DFT results

According to the Bethe-Salpeter equation for an X-ray absorption spectrum (on r²SCAN's bands), (CF4)(NOF3) in P1 has a X-ray absorption cross section at the first maximum of the nitrogen K edge from the Bethe–Salpeter equation of 17.56 Mb. According to DD-r²SCANH with spin-orbit coupling, ZnAl2SiN4 in I-42m has a computed bandgap energy of 5.40 eV.